{"formula": "GaYN₂", "sg": "#122", "xc": "MACE-MPA-0 (machine-learned potential)", "remark": "doubtful: the cell is unstable against strain in DFT", "C11 [GPa]": 288.3, "C12 [GPa]": 103.0, "C13 [GPa]": 103.4, "C33 [GPa]": 88.82, "C44 [GPa]": 65.34}